Within DFT (LDA), Cd9ZnHg2S12 (Cm) is found to have a direction-averaged hole mass mh (harmonic mean) of 0.234 m_e.
A Mn-for-Ti substitution (Mn_Ti) in TiTaO4 (I41md) (25% Mn-doped) was studied in DFT-PBE, where its total spin moment ms of the cell equals 6.918 μ_B and its maximum local spin moment equals 3.903 μ_B.
Within DFT-r2SCAN, Cd2GeSiO6 (P21/c) is found to have a V/N of 9.8 Å³ per atom.
Mo (molybdenum) (Im-3m) was studied in DFT-PBEsol, where its DOS within ~0.2 eV of EF equals 0.623 states/eV per atom and its Fermi-surface average of vF equals 7.911 10⁵ m/s.
A Sb-for-Si substitution (Sb_Si) (site 1 of 2) in Ge3SiC (R3m) (substitution level 1/8) was studied in DFT-PBEsol, where its energy of substitution equals 1.24 eV.
LiWO3 (R-3c) was studied in DFT (LDA), where its DOS within ~0.4 eV of EF equals 0.275 states/eV per atom.
BaSnGe2 (Cmcm) was studied in LDA (VWN), where its computed VBM–CBM gap equals 0.00 eV.
Within r²SCAN+SOC, a Sb-for-Ge substitution (Sb_Ge) in Zn2SnGeN4 (Pc) (substitution level 1/4) is found to have an energy of substitution of 2.83 eV.
CsCl-type SrCd was studied in revPBE, where its computed VBM–CBM gap equals 0.00 eV.
Within GFN1-xTB (tight binding), a neutral Nb vacancy defect (Vac_Nb) in lacunar spinel GaNb4Se8 (supercell of 26 atoms) is found to have a DOS within ~0.4 eV of EF of 0.952 states/eV per atom.
Within DFT-PBE, Hf2SiGeO8 (P-1) is found to have an electron effective mass of 0.75 m_e.
Neutral interstitial B (B_i) in LiCaMg2 (P4/mmm) (32-atom simulation cell, with respect to the elemental phases) was studied in PET-MAD-S 1.6 (machine-learned potential), where its ΔEf equals 1.19 eV.